Calculated properties

Calculations on (1-ethyl-1,4-cyclohexadiene)(ethylbenzene)ruthenium adsorbed on a full inhibitor layer of acetylacetone (enol) (bound by Hacac → C5H7O2* + ½ H2; 2.7 per nm²) on clean (111) surface of copper (lateral cell area: 1.48 nm²) with rev-vdW-DF2//r2SCAN+rVV10 (remark: not checked against measurements) yield a molecular E_ads, negative for exothermic adsorption of -0.65 eV.
Calculations on the reaction O-H* + GeCl4 → O-GeCl3* + HCl on a-HfO2 (6.7 OH/nm²) (lateral cell area: 1.19 nm²) with optB88-vdW//r2SCAN+rVV10 (remark: r2SCAN+rVV10 missed its lab check on barriers; a higher saddle may lie on the way; one patch of a glass that a learned potential made; the saddle may be that of another motion) yield a barrier height measured from the adsorbed state of 0.53 eV and an apparent activation energy relative to the separated reactants of -0.66 eV.
Calculations on the reaction Co(CO)2* + H2 → Co(CO)(H2)* + CO (with the co-reactant's H-H bond parted) on methylated amorphous SiO2 (a model of SiOCH), with 2.8 Si-CH3 and 1.4 OH per nm², carrying the product of O-H* + CoCp(CO)2 → O-Co(CO)2* + CpH (lateral cell area: 1.45 nm²) with r2SCAN+rVV10 (remark: one patch of a glass that a learned potential made; the saddle covers only an earlier part of the step; the slab may have a lower form) yield a dTS(Co–H) of the bond formed in the reaction of 1.42 angstrom, a Co–C separation at the saddle point for the bond that breaks of 1.83 angstrom, a lower limit of the transition-state imaginary frequency of 609 cm-1 and a zero-point correction to the TS energy referenced to the separated reactants of 0.10 eV.
With r2SCAN+rVV10, we obtain for WOCl4 adsorbed on a full inhibitor layer of (dimethylamino)trimethylsilane (bound by SiMe3(NMe2) → SiC5H14N* + ½ H2; 2.0 per nm²), less one molecule per cell, on bare W(110) (1.48 nm² cell) a shortest O–W distance between the molecule and the surface (O in the molecule, W in the surface) of 2.01 angstrom, a shortest W–W distance between the molecule and the surface of 2.58 angstrom, a z(W, precursor) − z(top heavy atom, undisturbed layer) of -2.6 angstrom and a net Bader charge on the adsorbed molecule of -2.30 e.
Calculations on bis(acetylacetonato)dioxomolybdenum adsorbed on a full inhibitor layer of (dimethylamino)trimethylsilane (bound by SiMe3(NMe2) + H* → SiC3H9* + C2H7N; 2.7 per nm²) on a-Al2O3 (7.2 OH/nm²) (10 Pa gas pressure, 1.11 nm² cell) with transition-state theory on HSE06-D3(BJ)//r2SCAN+rVV10 (remark: not checked against measurements; one patch of a glass that a learned potential made; the slab has a lower form; with estimated vibrations) yield a common logarithm of the fraction of sites occupied by the intact molecule at equilibrium at 250 °C, disregarding reactions of -5.9.
Calculations on the reaction Cu(dmap)2 → Cu(dmap)* + dmap* (Cu(dmap)2 = bis(1-dimethylamino-2-propoxo)copper) at a full inhibitor layer of aniline (bound by aniline → C6H6N* + ½ H2; 4.5 per nm²) on clean TiN(100) (lateral cell area: 1.78 nm²) with r2SCAN+rVV10 (remark: not checked against measurements; a surface atom is drawn up, over an unknown barrier; from a constrained structure, not a true saddle) yield an apparent activation energy relative to the separated reactants of 3.89 eV and a transition-state destabilization by the inhibitor (positive if raised), inhibited minus uninhibited surface at their respective best sites of 7.50 eV.
With transition-state theory on optB88-vdW//r2SCAN+rVV10, we obtain for the reaction [C5H7O2]* + Ru(cymene)(chd) → [C5H7O2]Ru(cymene)* + chd (Ru(cymene)(chd) = (1,3-cyclohexadiene)(p-cymene)ruthenium) at a full inhibitor layer of acetylacetone (enol) (bound by Hacac + NH2* → C5H7O2* + NH3; 3.4 per nm²), less one molecule per cell, on amorphous Si3N4 with 4.3 NH2 and 4.3 NH per nm² (1.16 nm² cell, gas at 10 Pa) (remark: not checked against measurements; from a constrained structure, not a true saddle; its edge-sharing tetrahedra may be unusually reactive; one patch of a glass that a learned potential made; the products lie above the transition state; the slab has a lower form; with estimated vibrations) a log10 of the fraction of impinging molecules that react at 250 °C of -18.7.
With transition-state theory on rev-vdW-DF2//r2SCAN+rVV10, we obtain for the reaction MoF6 → MoF5* + F* on clean (10-10) surface of ruthenium (10 Pa gas pressure, 0.92 nm² cell) (remark: this method missed its lab check on sticking probabilities; its electronic state is in doubt; r2SCAN+rVV10's magnetism here may be an artefact) a log10 of net reaction events per site per second at 150 °C, disregarding competing reactions of 4.2, a log10 of net reaction events per site per second at 250 °C, disregarding competing reactions of 4.2, a log10 of net reaction events per site per second at 350 °C, disregarding competing reactions of 4.1 and a log10 of net reaction events per site per second at 450 °C, disregarding competing reactions of 3.9.
With r2SCAN+rVV10, we obtain for (1,3-cyclohexadiene)(p-cymene)ruthenium adsorbed on clean (110) surface of molybdenum (lateral cell area: 1.12 nm²) (remark: crowded by its periodic images; the adsorbed molecule has a nearly broken bond) a shortest Ru–Mo distance between the molecule and the surface (Ru in the molecule, Mo in the surface) of 2.44 angstrom, a shortest C–Mo distance between the molecule and the surface (C in the molecule, Mo in the surface) of 2.17 angstrom, a maximum adsorption-induced Ru–C bond stretching in the molecule of 66 % and a net Bader charge on the adsorbed molecule of -1.90 e.
With transition-state theory on ωB97M-V//r2SCAN+rVV10, we obtain for the reaction Si-H* + HfCp(NMe2)3 → Si-Hf(C5H5)(NMe2)2* + HNMe2 (HfCp(NMe2)3 = (cyclopentadienyl)tris(dimethylamido)hafnium) on Si(100)-(2×1), with one NH2 and one H on each dimer, and every NH2 on the same side of the row (1.18 nm² cell, gas at 10 Pa) (remark: r2SCAN+rVV10 missed its lab check on sticking probabilities; a lower path may exist; with estimated vibrations) a log10 of net reaction events per site per second at 150 °C, disregarding competing reactions of -7.3, a log10 of net reaction events per site per second at 250 °C, disregarding competing reactions of -6.9, a log10 of net reaction events per site per second at 350 °C, disregarding competing reactions of -6.6 and a log10 of net reaction events per site per second at 450 °C, disregarding competing reactions of -6.3.